Task: estimate the MS-B86bl result for BaAg2As2 (I4/mmm).
Answer: calculated Eg 0.00 eV

Task: estimate the TM result for CsTcCl6 (R-3m).
Answer: calculated Eg 0.00 eV